## ThRu2As2 [I4/mmm], (001) surface
PET-MAD, on structures that it relaxed and DFT didn't results
remark: on (001), nearest to As
co-adsorption energy of neighbouring N2 fragments from a machine-learning interatomic potential at its own optimised geometries: -1.54 eV